First-principles data

formula & system & theory & remark & result \\
\hline
breakdown of CHCHO already adsorbed on rhodium (211) into HCO* and CH* & - & r²SCAN+rVV10//rev-vdW-DF2 & the same calculation in rev-vdW-DF2 missed its lab check; the slab's lower magnetic state isn't used & transition-state energy relative to the adsorbed reactant 0.81 eV \\
otherwise clean Si(001)-(2×1) with a Ge top layer & reaction SiH2Cl* → SiH2* + Cl* (decomposition of an adsorbed fragment; the group's Cl moves to a surface Ge atom that is three or more bonds from its site, and its Si atom bonds to a surface Ge atom that is two bonds from its site) at the two atoms of one dimer (Ge-SiH2Cl and Ge-Cl), 2.36 nm² cell & transition-state theory on rev-vdW-DF2//r²SCAN+rVV10 & r2SCAN+rVV10 missed its lab check on barriers; a state with two lone dangling bonds may have a lower, spin-polarized form & log10 of k in 1/s for the activated step at a temperature of 400 °C 5.8; log10 of k in 1/s for the activated step at a temperature of 600 °C 7.2; log10 of k in 1/s for the activated step at a temperature of 800 °C 8.0; log10 of k in 1/s for the activated step at a temperature of 1000 °C 8.6 \\
amorphous InGaZnO4 (cooled at 270 K/ps) & Ga atom (bonded to 4 O; 3.40 Å from the defect) at an O vacancy holding one H (charge +1; as H on metal; the missing O was bonded to 1 In and 3 Zn; nearest metals Zn at 1.9 Å, Zn at 2.3 Å, In at 2.6 Å, Zn at 2.9 Å and Ga at 3.2 Å) & HSE06 on r²SCAN geometries & such values missed their lab check; a learned potential made the glass; includes a lasting rearrangement of the glass & ⁷¹Ga QCC (C_Q) 33.2 MHz \\
amorphous gallium-zinc oxide (5:1 Ga:Zn) & O atom (bonded to 4 Ga at 1.89 to 2.12 Å), defect-free, quenched sample 2 & r²SCAN & such values missed their lab check; a learned potential made the glass & C_Q(¹⁷O) 2.22 MHz; EFG tensor asymmetry 0.54 \\
a 5-atom Pd cluster on bare monoclinic HfO2(-111) & lowest form found, unreacted with the surface & r²SCAN+rVV10 & this method missed its lab check & energy released per atom when isolated adatoms aggregate into the cluster (positive if exothermic) 0.72 eV; energy required to detach a single atom from the cluster onto the bare surface as an isolated adatom 1.10 eV; Eb = (E_slab + n E_atom − E_cluster/slab)/n 3.10 eV; E_3 + E_2 − EN (adsorbed clusters, N the total number of atoms) 2.07 eV \\
(0001) surface of β-Si3N4 terminated by OH (6.0 nm⁻²) and NH (6.0 nm⁻²) & etch step (*N)2(*NH)Si(OH) + HCl(g) → (*N)2(*NH)SiCl + H2O(g) (HCl replacing OH), 1.50 nm² cell & r²SCAN+rVV10 & not checked against measurements; the surface is metastable, as it has a lower form & energy of adsorption before reaction (negative = favourable) -0.37 eV; overall reaction energy (isolated reactants to isolated products) 0.33 eV; reaction energy from separated reactants to adsorbed products -0.16 eV; E_des of the gaseous product 0.49 eV \\
(0001) face of bare ruthenium & ordered monolayer of the alkyne C20H38 (R-C≡CH → RCC* + ½ H2, R = octadecyl), 5.29 molecules per nm², 1 per cell & BEEF-vdW on rev-vdW-DF2 geometries & this kind of calculation missed its lab check; such changes were mostly too negative & coating-induced work function change -1.35 eV \\
gaseous RhH(chd) & name: (1,3-cyclohexadiene)hydridorhodium & ωB97M-V//ωB97X-D3(BJ) & - & proportion of Rh 4d character in the vertically ionised molecular orbital 83 %; proportion of C 2p character in the vertically ionised molecular orbital 6 %; proportion of Rh 5s character in the vertically ionised molecular orbital 5 %; proportion of H 1s character in the vertically ionised molecular orbital 4 %; RMS radius of the orbital vacated by vertical ionization 1.2 angstrom \\
pristine TiN(100) & ordered monolayer of the sulfonic acid C12H26O3S (R-SO3H → RSO3* + ½ H2, R = dodecyl) & rev-vdW-DF2 & not checked against measurements; a small difference, which magnifies errors & differential reaction energy per molecule from 3.20 to 3.74 molecules/nm² (negative = favorable) -2.6 eV; differential reaction energy per molecule from 3.74 to 4.48 molecules/nm² (negative = favorable) -4.0 eV \\
Sn–Sb pair (neutral atoms, isolated) & lowest electronic state found, relative to the separate atoms & scalar-relativistic LDA & not checked against measurements & interaction potential at an internuclear distance of 0.8 Å 718.9 eV; interaction potential at an internuclear distance of 0.9 Å 458.2 eV; interaction potential at an internuclear distance of 1 Å 289.6 eV; interaction potential at an internuclear distance of 1.1 Å 183.2 eV; interaction potential at an internuclear distance of 1.2 Å 116.8 eV; interaction potential at an internuclear distance of 1.3 Å 75.08 eV \\
otherwise clean GaN(10-10) & reaction CH3* + H* → CH4(g) (recombinative desorption) at two top atoms that surface each other across a trough (Ga-CH3 and N-H), 1.32 nm² cell & transition-state theory on r²SCAN+rVV10 & this method missed its lab check on barriers & log10 of k in 1/s for the activated step at a temperature of 700 °C 5.8; log10 of k in 1/s for the activated step at a temperature of 900 °C 7.1; log10 of k in 1/s for the activated step at a temperature of 1100 °C 8.0 \\
O atom loss from gaseous TaOBr2 to form TaBr2 & - & CCSD(T)//ωB97X-D3(BJ) & not checked against measurements; a ground state's spin is unsure & BDE at 0 K 8.16 eV \\